DFT results

Compound	Space group	System	Method	Remark	Result
amorphous HfO2 with 6.7 OH per nm²	-	reaction O-H* + HfCp2Me2 → O-Hf(C5H5)2Me* + CH4 (HfCp2Me2 = bis(cyclopentadienyl)dimethylhafnium) at a full inhibitor layer of acetylacetone (enol) (bound by Hacac + OH* → C5H7O2* + H2O; 3.3 per nm²), 1.19 nm² cell	r2SCAN+rVV10	not checked against measurements; a spectator ligand has slipped on or left its metal; a surface atom is drawn up, over an unknown barrier; one patch of a glass that a learned potential made	energy of the adsorbed products relative to the separated reactants 0.20 eV
step from cyclo[C(C(CH$_{2}$)$_{2}$)CH(O)CHC(CH$_{2}$)CHCH]* and O* (initial state) to cyclo[C(C(CH$_{2}$)$_{2}$)CH(O)CHC(CH)CHCH]* and OH* (final state) on the Ru(0001) facet	-	-	rev-vdW-DF2	not checked against measurements	ΔE$_{rxn}$ (species adsorbed separately) 1.15 eV
a-In-Zn-O (cation ratio In:Zn = 1:1)	-	O vacancy (charge +1; the missing O was bonded to 1 In and 2 Zn; nearest metals Zn at 1.7 Å, Zn at 2.0 Å, In at 2.4 Å, In at 3.4 Å and Zn at 3.6 Å)	LAK on r2SCAN geometries	not checked against measurements; a learned potential made the glass; the structure isn't a minimum in HSE06; it may ionize in a larger cell; this form is never the stable one in HSE06	In, Ga and H hyperfine-induced ESR width (SD of the full spectrum about its centre) 13.5 mT; rms width of the whole ESR spectrum from In, Ga and H hyperfine coupling with the dominant nucleus omitted 9.2 mT; effective fraction of the ~160-atom cell over which the spin is delocalised (participation ratio) 0.052
c-indium oxide	-	phosphorus incorporated on the oxygen sublattice ($\mathrm{P_{O}}$), net spin moment: 1 μB for charge +4, 0 μB for charge +3	r²SCAN	it has rearranged away from the named sites; one charge is never the lowest (negative U); the host also self-traps holes; such energies were too low in their lab check	E$_{opt}$ (vertical), hole photoionization to the valence band from charge +4 1.34 eV
amorphous InGaZnO4	-	O atom (bonded to 2 Ga and 1 Zn; 3.04 Å from the defect) at interstitial H (charge -1; as H on metal; nearest metals Zn at 1.8 Å, In at 2.0 Å, Ga at 2.8 Å, Ga at 3.1 Å and In at 3.2 Å)	r²SCAN	not checked against measurements; a learned potential made the glass; usually not the lowest form at this charge; without the cell's charged background, about 0.2 eV higher per unit of positive charge; with the core hole its sign may differ	O 1s binding energy shift in the initial-state approximation, relative to the O mean in the pristine film -0.28 eV; ΔE$_{B}$(O 1s, initial state) with respect to the same site in the defect-free cell 0.15 eV
non-crystalline In–Ga–Zn oxide with [In]:[Ga]:[Zn] = 3:1:2	-	O atom (neighbours Zn at 1.89 Å (which has 4 O), In at 2.06 Å (5 O), In at 2.14 Å (5 O), In at 2.52 Å (6 O); 3.4 Å from the defect) at an O vacancy (charge 0; the missing O was bonded to 2 In, 1 Ga and 1 Zn; nearest metals In at 1.5 Å, In at 1.7 Å, Ga at 2.3 Å, Zn at 2.9 Å and Ga at 3.4 Å), convolved with a 1 eV broadening function, energies calibrated on the observed peak of ZnO	r2SCAN with half a core hole	not checked against measurements; a learned potential made the glass; includes a lasting rearrangement of the glass	O K-edge XAS peak cross-section (1st of 4 peaks) 0.98 Mb; σ$_{abs}$ at O K-edge peak 2 of 4 0.89 Mb; O K-edge XAS peak height (absolute cross section, 3rd of 4 peaks) 0.78 Mb; absolute height of the 4th of 4 oxygen K-edge XAS peaks 0.52 Mb
aqueous cleavage of the Si-O bond of Si(CH3)2(OSi(CH3)3)-OSi(CH3)3 by OH⁻	-	associative pathway, 3 additional explicit waters, etchant concentration 1 mol/L	B3LYP-D4/C-PCM	this method missed its lab check	Gibbs free energy rise ΔG (25 °C, between the two barrier-defining points of ωB97M-V) 108.9 kJ mol⁻¹
gas-phase reaction TeH(NEt2) → TeH + NEt2	-	-	CCSD(T)//PBE0-D3(BJ)	not checked against measurements; spin-orbit coupling is treated only roughly	BDE_298 169.0 kJ mol⁻¹
aqueous-phase hydrolysis of the Ge-Sn linkage by water in the GeF$_{3}$-SnH$_{3}$ cluster representing GeSn	-	associative route in pure H₂O, 3 explicit waters in addition to the reactants	B3LYP-D4/C-PCM	this method missed its lab check	Gibbs free energy rise ΔG (25 °C, between the two barrier-defining points of ωB97M-V) 193.2 kJ mol⁻¹
4H-silicon carbide	-	nitrogen-phosphorus pair ($\mathrm{N_{C}}$–$\mathrm{P_{C}}$), 4H polytype, charge +1, spin 1/2, on the hexagonal site of C and the hexagonal site of C, about C1 symmetry, nucleus: C with 4 Si at 1.87 to 1.89 Å, 3.26 Å from the atom with the most spin	HSE06	sensitive to the k-mesh; rough, as it's sensitive to the k-mesh	A(¹³C) principal value (smallest in magnitude) 22.4 MHz; A(¹³C) principal value (second largest in magnitude) 22.9 MHz; largest-magnitude principal component of the carbon-13 HFC tensor 27.8 MHz; core-polarization contribution to the ¹³C isotropic hyperfine coupling constant -0.54 MHz
non-crystalline In–Ga–Zn oxide with [In]:[Ga]:[Zn] = 1:3:6	-	O atom (bonded to 2 Ga and 2 Zn at 1.87 to 2.13 Å), quenched structure 1, no defects	r2SCAN with semicore states	such values missed their lab check; a learned potential made the glass	electric quadrupole coupling constant C_Q of the O-17 nucleus 4.20 MHz
breaking of the Ge-O bond in a cluster model of GeO$_{2}$, Ge(OH)$_{3}$-OGeH$_{3}$, by HF with H$_{3}$O⁺ participation in the aqueous phase	-	microsolvated by 3 additional H2O, c(preassociated etchant) = 1 mol/L, associative path	ωB97M-V/SMD//B3LYP-D4	this method missed its lab check	Gibbs free energy of the product complex relative to the separated reactants at 25 °C 10.8 kJ mol⁻¹
pseudomorphic Au on TiN(111), with a full layer of O in the places of the next N	-	-	r2SCAN+rVV10	-	equibiaxial mismatch strain ε$_{xx}$ = ε$_{yy}$ relative to the film's own fcc (111) (tensile > 0) 3.0 %
non-crystalline Al$_{2}$O$_{3}$ with 7.2 surface OH groups per square nanometer	-	reaction [C2H2N3]* + Mo(CO)6 → [C2H2N3]Mo(CO)5* + CO at a full inhibitor layer of 1,2,4-triazole (bound by triazole + OH* → C2H2N3* + H2O; 2.7 per nm²), 1.11 nm² supercell	r2SCAN+rVV10	an unconfirmed saddle; one patch of a glass that a learned potential made; the slab has a lower form	transition-state Bader charge of the reacting N atom -1.21 e; transition-state Bader charge of the reacting Mo atom 1.45 e; transition-state Bader charge of the reacting C atom 1.12 e
a free-standing (110) film of 7 cation layers cut from tetragonal (P42/nmc) ZrO2	-	indexed on a 3.6 × 3.6 × 5.2 Å cell, bare	r2SCAN+rVV10	not checked against measurements; it may have no barrier to the lower form; only metastable	average metal–oxygen bond distance for surface O bonded to 2 cations 2.05 Å; average Bader charge of surface O_2c -1.27 e; average metal–oxygen bond distance for surface O bonded to 4 cations 2.26 Å; average Bader charge of surface O_4c -1.35 e
SiF$_{4}$ adsorbate on a tetragonal MoSi$_{2}$(112) slab with Si termination and a pre-existing Si adlayer of 7.3 atoms/nm²	-	surface cell area 1.24 nm²	r2SCAN+rVV10//rev-vdW-DF2	the same calculation in rev-vdW-DF2 missed its lab check on clean surfaces; the search may have missed a lower arrangement of the layer	ΔE$_{ads}$ (negative for stable adsorption) -0.31 eV; ΔE$_{ads}$ relative to the clean surface (positive = weaker adsorption) -0.05 eV
reaction Ti(C6H6)* → Ti(cyclo[CCHCHCHCHCH])* + H* on N/Ti-terminated TiN(100)	-	-	r2SCAN+rVV10//rev-vdW-DF2	this method puts whole depositions too far uphill	ΔE$_{rxn}$ (species adsorbed separately) 0.92 eV
beta-gallium oxide	C2/m, #12	iron incorporated on the gallium sublattice ($\mathrm{Fe_{Ga}}$), charge +1, spin 2, on the Ga site with 6 O at a mean 2.00 Å, about C1 symmetry, nucleus: O with 1 Fe at 1.84 Å and 2 Ga at 1.90 to 2.06 Å, 1.84 Å from the atom with the most spin	PBEsol on HSE06 geometries	the ground state is unsure	¹⁷O A$_{iso}$ -6.56 MHz; ¹⁷O axial hyperfine parameter b with A∥ = a + 2b 3.32 MHz; nuclear quadrupole coupling constant of ¹⁷O 4.73 MHz; spin density integrated over the atom's Voronoi cell 0.146 electrons
non-crystalline In–Ga–Zn oxide with [In]:[Ga]:[Zn] = 10:1:1	-	O atom (bonded to 4 In; to 3 In without the defect; 2.52 Å from the defect) at interstitial H (charge -1; as H on metal; nearest metals In at 1.8 Å, In at 1.9 Å, Ga at 3.1 Å, Ga at 3.3 Å and In at 3.3 Å)	LAK on r2SCAN geometries	such values missed their lab check; a learned potential made the glass; usually not the lowest form at this charge; includes a lasting rearrangement of the glass	electric quadrupole coupling constant C_Q of the O-17 nucleus 2.93 MHz
the gas-phase insertion WF6 + SiF2 → W(SiF3)F5	-	-	PBE0-D3(BJ)//ωB97X-D3(BJ) (ωB97X-V for some structures)	the same calculation in ωB97M-V missed its lab check on activation energies	activation enthalpy ΔH‡ at 298 K for the singlet pathway from isolated reactants 46.9 kJ mol⁻¹
supported cluster of 4 ruthenium atoms on bare β-Si$_{3}$N$_{4}$(0001)	-	lowest total energy among the structures sampled, no cluster-surface reaction	GGA-PBEsol	the same calculation in r2SCAN+rVV10 missed its lab check; the surface is metastable, as it has a lower form	energy per atom to break the cluster up completely into isolated adatoms on the surface 0.28 eV; ΔE per atom relative to bulk metal 1.35 eV; binding energy per atom relative to free atoms (positive = bound) 6.41 eV; energy to split into supported clusters of 2 and 2 atoms 0.10 eV
reaction Rh(acac)(CO)2* + O* → Rh(acac)(CO)* + CO2* on Rh(111) precovered with 7.6 O per nm²	-	1.57 nm² cell, acac: acetylacetonate	r2SCAN+rVV10//rev-vdW-DF2	the same calculation in rev-vdW-DF2 missed its lab check on clean surfaces' barriers; the layer rearranges into a higher form than its reference, and a lower one may exist; the search may have missed a lower arrangement of the layer; the barrier may be too low, as DFT didn't follow the whole path; DFT didn't follow the whole path; the slab's lower magnetic state isn't used	E$_{act}$ vs. separately adsorbed reactants 0.81 eV
monoclinic (P21/c) HfO2 with Gd on 6.25% of the cation sites and Ta on 6.25% of the cation sites	-	stress-free, one quasi-random Hf28Gd2Ta2O64 cell	HSE06	not checked against measurements; 4f levels left out	calculated energy gap (counting any defect levels) 5.24 eV
GaAs (gallium arsenide)	F$\bar{4}$3m, #216	undissociated screw dislocation, Burgers vector 1/2⟨110⟩, line along ⟨110⟩, core structure: shuffle set, in the middle of a six-membered ring, dipole array with cores 20 Å apart	HSE06 on r2SCAN geometries	this method missed its lab check	energy of the highest occupied state above the bulk valence band maximum, for a bulk band gap of 1.36 eV 0.18 eV; lowest unoccupied level relative to the bulk VBM (bulk band gap 1.36 eV) 1.06 eV
bare cubic TaN(100), distorted	-	C atom (bonded to 3 H and O) of intact adsorbed MeOH, coverage 0.65 per nm²	r2SCAN ΔSCF on r2SCAN+rVV10 geometries	its lab check passed, but had no case like this; the thin slab distorts; the surface is metastable, as it has a lower form; the slab is probably too thin, so it may be 0.4 eV off	C 1s core-electron binding energy (CEBE) from E$_{F}$ on a scale anchored to one measured line 287.78 eV
bare CoSi2(111), ending in a Si-Co-Si trilayer	-	surface Co atom (bonded to H and 7 Si; 0.5 Å below the adsorbate-free surface's top heavy atom) beside reacted SiHMe3 (split into C3H9Si (on Co) and H (on Co and Si)), coverage 0.91 per nm²	PBEsol ΔSCF on r2SCAN+rVV10 geometries	its lab check passed, but had no case like this; its calibration, in a metal, may not carry over; other products may be lower	Co 2p3/2 core-electron binding energy (CEBE) from E$_{F}$ on a scale anchored to one measured line 778.49 eV
Cu2O(100) with 5.6 bridging OH per nm² (a model of copper's native oxide)	-	reaction O-[C4H12NSi]* + Ru(EtCp)2 → O-Ru(EtCp)* + [C4H12NSi]EtCp (Ru(EtCp)2 = bis(ethylcyclopentadienyl)ruthenium) at a full inhibitor layer of bis(dimethylamino)dimethylsilane (bound by SiMe2(NMe2)2 + H* → SiC4H12N* + C2H7N; 1.4 per nm²), 1.43 nm² cell	rev-vdW-DF2//r2SCAN+rVV10	not checked against measurements; from a constrained structure, not a true saddle	transition-state energy referenced to the reactants at infinite separation 3.70 eV; ΔE‡ (from the adsorbed state) 4.39 eV
otherwise H-terminated Si(110)	-	reaction SiH4(g) → SiH3* + H* (dissociative adsorption) at two bonded surface atoms (bare Si and bare Si), 1.25 nm² surface cell	transition-state theory on HSE06-D3(BJ)//r2SCAN+rVV10	r2SCAN+rVV10 missed its lab check on barriers	decadic logarithm of the rate per available site in 1/s, from the gas phase over the barrier, at 1 Torr and 400 °C 2.8; decadic logarithm of the rate per available site in 1/s, from the gas phase over the barrier, at 1 Torr and 600 °C 2.8; decadic logarithm of the rate per available site in 1/s, from the gas phase over the barrier, at 1 Torr and 800 °C 2.8; decadic logarithm of the rate per available site in 1/s, from the gas phase over the barrier, at 1 Torr and 1000 °C 2.9; log10 of the surface reaction rate constant in s⁻¹, starting from the adsorbed state, at 400 °C 9.3; log10 of the surface reaction rate constant in s⁻¹, starting from the adsorbed state, at 600 °C 9.9
indium monotelluride-II	-	structure optimized with r2SCAN	LAK + Boltzmann transport with a constant relaxation time	the same calculation in r2SCAN missed its lab check on Hall coefficients for a constant mean free path; without dispersion, so weakly bound layers or chains may lie too far apart	295 K ordinary Hall coeff. (low field, − for electrons, + for holes) -3.89 ×10⁻¹⁰ m³/C
gaseous Ru(OH)4	-	name: tetrahydroxoruthenium	binary-encounter-Bethe (BEB) theory on Hartree-Fock orbitals with an ωB97M-V threshold	not checked against measurements; Hartree-Fock's electronic state may differ from DFT's	electron-impact ionisation rate coefficient for Maxwellian electrons at kT = 2 eV 1.5e-16 m³/s; electron-impact ionisation rate coefficient for Maxwellian electrons at kT = 3 eV 1.3e-15 m³/s; electron-impact ionisation rate coefficient for Maxwellian electrons at kT = 5 eV 1e-14 m³/s; electron-impact ionisation rate coefficient for Maxwellian electrons at kT = 10 eV 6.2e-14 m³/s
SiO2 on Si(111)	-	O atom (bonded to 2 Si at 1.63 to 1.67 Å with an angle of 138°; 3.7 Å from the defect's centre; 0.8 Å into the amorphous SiO2 from the interface) at a Si dangling bond (backed by three Si, a centre of the Pb family) (charge -1; 0.4 Å into the Si from the interface) in a stack	HSE06	one small model of the interface	ground-state IAO charge of O -0.90 e
WSi$_{2}$ (tungsten disilicide)	I4/mmm, #139	silver diffusing by the vacancy mechanism, substitutional on the Si site, paired with V_Si	r²SCAN	-	Bader charge of Ag in the lowest-energy configuration -0.32 e; μ(Ag) in the lowest-energy state 0.0 μ_B; ΔV$_{rel}$ (ground state) 4.9 Å³; shortest Ag-Si distance in the lowest-energy state 2.52 Å; shortest Ag-W distance in the lowest-energy state 2.68 Å